crystal; system; functional; remark; Cl height above the topmost atoms of the clean surface [Å]; off-centre displacement of the chlorine atom [Å]; nearest-neighbor Cl–Si distance [Å]; nearest-neighbor Cl–Mo distance [Å]; Bader net atomic charge Q(Cl) [e]; maximum host-atom displacement [Å]
Cl in place of one Mo atom 1.7 Å below the Si-terminated hexagonal MoSi2(10-11) surface; Cl relaxes off the site; rev-vdW-DF2; "a host atom moved far off its site; metastable, as a structure with a displaced host atom lies lower"; 0.18; 2.29; 2.35; 2.53; -0.65; 1.30